{"formula": "BaNiCo3O8", "sg": "R-3m", "case": "double counting: following, kelvin: 600", "xc": "PBEsol+DMFT at 600 K", "magnetic-ion share of the DOS at whichever edge of that gap has the smaller share [%]": 0.0}